Compound, Space group, Case, Theory, Result
ZnNbF6, P312, at 20 GPa, PBEsol+DMFT, maximum dynamically screened moment of a d shell in the paramagnetic state 0.930 μB; max. instantaneous d moment 1.314 μB
C₅Sn₃, "R3m, rhombohedral", -, PBEsol, volume per atom 14 Å^3/atom